Simulation summary

[r2SCAN + spin-orbit coupling] SrCa(O2)2 in C2, electrons: Seebeck coefficient S at T = 900 K and doping concentration 1e+18 cm⁻³ = -752 uV/K, Seebeck coefficient S at T = 900 K and doping concentration 1e+19 cm⁻³ = -553 uV/K, Seebeck coefficient S at T = 900 K and doping concentration 1e+20 cm⁻³ = -356 uV/K, Seebeck coefficient S at T = 900 K and doping concentration 1e+21 cm⁻³ = -166 uV/K
[HSE06 + spin-orbit coupling] PbReO4Cl in Pmn21, electrons: Seebeck coefficient S at T = 300 K and doping concentration 1e+18 cm⁻³ = -680 uV/K, Seebeck coefficient S at T = 300 K and doping concentration 1e+19 cm⁻³ = -482 uV/K, Seebeck coefficient S at T = 300 K and doping concentration 1e+20 cm⁻³ = -287 uV/K, Seebeck coefficient S at T = 300 K and doping concentration 1e+21 cm⁻³ = -101 uV/K